{"formula": "EuNpO₄(OH)·H₂O", "sg": "P-1", "xc": "r²SCAN", "atomic volume [Å3/atom]": 11.5}
{"formula": "SrLaC₄", "sg": "C2/m", "xc": "r²SCAN", "DOS at EF [per eV per atom]": 0.19}
{"formula": "Y₃Mg₂RuIr₂Zn", "sg": "Amm2", "xc": "r²SCAN", "absolute value of eQV_zz/h at the ruthenium nucleus [MHz]": 45.9, "highest pure quadrupole resonance frequency of ruthenium [MHz]": 13.2, "Vzz(Zn) [×10²¹ V/m²]": 2.44, "zinc electric field gradient (EFG) asymmetry parameter": 0.59, "absolute value of eQV_zz/h at the zinc nucleus [MHz]": 7.19, "highest pure quadrupole resonance frequency of zinc [MHz]": 2.03}
{"formula": "NiTcO₅", "sg": "C2/c", "xc": "r2SCAN+U", "calculated band gap [eV]": 0.87}
{"formula": "Dy₃Ru₄Si₁₂", "sg": "Cmce", "xc": "r²SCAN", "ΔHf [eV atom⁻¹]": -0.67}
{"formula": "NbVO5", "sg": "P4/nmm", "xc": "r²SCAN", "density of states effective mass for electrons [m_0]": 2.0, "electron effective density of states (Nc) at 300 K [cm^-3]": 7e+19, "CB1–CB2 separation [eV]": 1.27, "hole effective mass mp* [m_0]": 2.1, "effective hole mass for density of states calculations [m_0]": 3.7, "effective DOS Nv (T = 300 K) [cm^-3]": 1.8e+20}
{"formula": "Ca₂Pd₅In", "sg": "I4/mmm", "xc": "r²SCAN", "Vzz(Ca) [×10²¹ V/m²]": -0.24, "calcium electric field gradient (EFG) asymmetry parameter": 0.32, "absolute value of eQV_zz/h at the calcium nucleus [MHz]": 0.240, "highest pure quadrupole resonance frequency of calcium [MHz]": 0.051, "Vzz(In) [×10²¹ V/m²]": -1.94, "indium electric field gradient (EFG) asymmetry parameter": 0.00}
{"formula": "Rb₄NaPu₃O₁₂", "sg": "Im-3m", "xc": "r²SCAN", "ρ [g/cm³]": 6.65}
{"formula": "Ba₂Sr₉Ca", "sg": "P4/mmm", "xc": "r²SCAN", "mean Bader atomic volume of barium [Å³]": 52.0, "mean Bader atomic volume of strontium [Å³]": 56.7, "mean Bader atomic volume of calcium [Å³]": 79.8}
{"formula": "SrAlPuO₆", "sg": "P-31c", "xc": "HSE", "calculated band gap [eV]": 2.91}
{"formula": "RaSr₂Y₆O₁₂", "sg": "P-6", "xc": "r2SCAN shifted to the HSE06 gap", "static index of refraction (electronic only)": 1.93, "optical dielectric constant": 3.72, "index of refraction n for 589 nm light": 1.96, "birefringence in the long-wavelength limit": 0.023, "birefringence (λ = 589 nm)": 0.024, "Abbe number Vd": 42}
{"formula": "Ba₂Pt₄AuGe₃", "sg": "P-4m2", "xc": "r²SCAN", "germanium 4s occupation number per atom": 1.6, "normalized first moment of the occupied Ge 4s projected density of states about EF [eV]": -8.80, "germanium 4p occupation number per atom": 3.0, "normalized first moment of the occupied Ge 4p projected density of states about EF [eV]": -3.57}
{"formula": "BeSn₂F₆", "sg": "C2/c", "xc": "r2SCAN+rVV10 shifted to the HSE06 gap", "direct optical absorption onset E_onset at 1 μm⁻¹ [eV]": 5.36, "calculated optical absorption onset relative to Eg [eV]": 0.11, "direct optical absorption onset E_onset at 10 μm⁻¹ [eV]": 5.41, "α at 589 nm (direct transitions only) [per μm]": 0.00, "η_max of an ideal 0.5 μm thick solar cell (direct transitions only) [%]": 0.0}
{"formula": "La₂Ir₄AsP₃", "sg": "P-4m2", "xc": "r²SCAN", "NN Ir–P separation [Å]": 2.38, "NN Ir–As separation [Å]": 2.41, "NN La–As separation [Å]": 3.20}
{"formula": "LiCl2", "sg": "P-1", "xc": "r2SCAN+rVV10 shifted to the HSE06 gap", "calculated optical absorption onset relative to Eg [eV]": 0.24, "direct optical absorption onset E_onset at 10 μm⁻¹ [eV]": 4.58, "α at 589 nm (direct transitions only) [per μm]": 0.00, "η_max of an ideal 0.5 μm thick solar cell (direct transitions only) [%]": 0.0}
{"formula": "Ca₃ScRh₈", "sg": "R3m", "xc": "r²SCAN", "unscreened Drude plasma frequency ħω_p [eV]": 4.43, "minimum unscreened plasma energy over polarizations [eV]": 4.25, "ħω of the lowest plasmon [eV]": 9.92, "negative of the ratio of the real to the imaginary part of the permittivity at 633 nm": 0.83, "opaque-surface solar absorptance α_sol [%]": 30, "daylight transmittance of a 10 nm film [%]": 21}
{"formula": "ScMgZr₂C", "sg": "P4/mmm", "xc": "r²SCAN", "interband contribution to ε2 at 0.5 eV": 12, "interband contribution to ε2 at 0.75 eV": 17, "interband contribution to ε2 at 1 eV": 20, "interband contribution to ε2 at 1.25 eV": 21, "interband contribution to ε2 at 1.5 eV": 19, "interband contribution to ε2 at 2 eV": 16}
{"formula": "RuRh₂In₄", "sg": "I4/mmm", "xc": "r²SCAN", "ΔHf [eV atom⁻¹]": -0.37}
{"formula": "La2AgSn2", "sg": "P4/mbm", "xc": "r²SCAN", "resistivity–mean free path product along the worst axis [×10⁻¹⁶ Ω m²]": 26.4}
{"formula": "stannite CuZn2InS4", "sg": "I-42m", "xc": "r2SCAN shifted to the HSE06 gap", "ordinary refractive index at 589 nm": 2.75, "nc(589 nm)": 2.66}
{"formula": "Zr₂Pt₉Ag", "sg": "P4/mmm", "xc": "r²SCAN", "ΔHf [eV atom⁻¹]": -0.77}
{"formula": "CoAs2", "sg": "Pbca", "xc": "r²SCAN", "energy spacing of the two uppermost valence bands [eV]": 0.10}
{"formula": "Sc2CoIr", "sg": "P4/mmm", "xc": "r²SCAN", "volume scaling exponent of the magnetic moment": 1.48, "bulk modulus [GPa]": 140}
{"formula": "C12H32CuF2N4O4", "sg": "P-1", "xc": "r2SCAN+rVV10", "local magnetic moment on Cu [μ_B]": 0.59}